| Crystal | Space group | Theory | Remark | Highest zone-center phonon frequency [cm⁻¹] |
|---|---|---|---|---|
| lanthanum rhodium oxide (La<sub>4</sub>RhO<sub>7</sub>) | C2/m, no. 12 | PBEsol+U | without LO-TO splitting | 567 |